We ran r2SCAN on Ba2UO2N2 [I4/mmm] and found that its field gradient Vzz (Ba) is -10.7 ×10²¹ V/m², its field gradient's asymmetry (Ba) is 0.00, its quadrupole coupling size (Ba) is 60.8 MHz, its highest NQR line (Ba) is 30.4 MHz, its field gradient Vzz (U) is -9.69 ×10²¹ V/m² and its field gradient's asymmetry (U) is 0.00. When NaLi2ScBr6 [C2] is calculated with r2SCAN+rVV10, the field gradient Vzz (Na) is -0.21 ×10²¹ V/m², the field gradient's asymmetry (Na) is 0.12, the quadrupole coupling size (Na) is 0.518 MHz, the highest NQR line (Na) is 0.260 MHz, the field gradient Vzz (Sc) is -0.32 ×10²¹ V/m² and the field gradient's asymmetry (Sc) is 0.17.